DFT results

* Hf₄Sc₂O₁₁ (space group Amm2): r²SCAN volume 10.9 Å³ per atom
* Mo₅N₄ (space group Pnma): r²SCAN volume 10.7 Å³ per atom